DFT results

Q: What does Stillinger-Weber (force field) give for ordered ZnS₀.₂Te₀.₈ [Imm2, orthorhombic] (remark: without LO-TO splitting)?
A: The highest-frequency Γ mode without LO–TO splitting is 411 cm⁻¹.

Task: estimate the TM result for LaFe4Al8 [I4/mmm].
Answer: theoretical bandgap 0.00 eV

Q: What does HSE06 give for MgHg₂ZnTe₄ [R3m, rhombohedral] (R3m ordering, 10% unlike pairs)?
A: The energy per atom referenced to the R3m-ordered phase with 40% unlike pairs is -1.647 meV atom⁻¹.

Task: estimate the GW (G₀W₀@PBE) result for W₂CrSe₄Te₂ [P3m1, trigonal] (biaxially strained by +1.5% in the (0001) plane).
Answer: theoretical bandgap 0.75 eV